Calculated properties

r²SCAN gives monoclinic PtTi7C5 in Cm, no. 8 (closely spaced dopants) a N(E) within ~0.4 eV of E_F of 0.499 states/eV per atom and an E_int of the pair (< 0 for attraction) of 0.848 eV.
optB86b-vdW predicts that Rh substituting for Ta in D022 Pd3Ta in I4/mmm, no. 139 (1 out of 9) has a N(E) within ~0.4 eV of E_F of 0.490 states/eV per atom.
GGA-PBEsol predicts that neutral Si on the Zn site (4-fold site) in orthorhombic Zn4Ba3Si4 in Immm, no. 71 (33-atom supercell) has a N(E) within ~0.4 eV of E_F of 0.391 states/eV per atom.
OFR2 predicts that a neutral vacancy on the Si sublattice (site 2 of 3) in tetragonal AuPt3Sr2Si4 in P-4m2, no. 115 (40-atom supercell) has a N(E) within ~0.4 eV of E_F of 0.463 states/eV per atom.